Simulation summary

Task: estimate the DFT-r2SCAN result for Cs2NaYH3F3 (R-3m).
Answer: enthalpy of formation -1.97 eV atom⁻¹